First-principles data

formula, case, functional, remark, result
a Ge dangling bond (backed by three Si) near the interface of SiO2 on relaxed Si0.75Ge0.25(001), "0.5 Å into the Si0.75Ge0.25 from interface 2, total charge 0, reaction: Ge• + HF → Ge-F + H", HISS, one path at one site in one model; not checked against measurements, "initial-state energy on the reaction path, measured from the bare neutral dangling bond and isolated HF -0.17 eV; energy of the transition state with respect to the neutral dangling bond plus free HF 2.05 eV; relative energy of the final state (zero: separated neutral dangling bond and HF gas molecule) 1.40 eV; energy of the separated products relative to the separated reactants 1.35 eV"
Si₂Ge≡Ge• centre near the SiO2/relaxed Si0.25Ge0.75(001) interface, "0.9 Å into the Si0.25Ge0.75 from interface 1, total charge 0, reaction: Ge• + HF → Ge-F + H", HISS, "one path at one site in one model; the released atom ends up bonded, not free; an end point may not be fully relaxed; not checked against measurements", "initial-state energy on the reaction path, measured from the bare neutral dangling bond and isolated HF -0.12 eV; energy of the transition state with respect to the neutral dangling bond plus free HF 1.40 eV"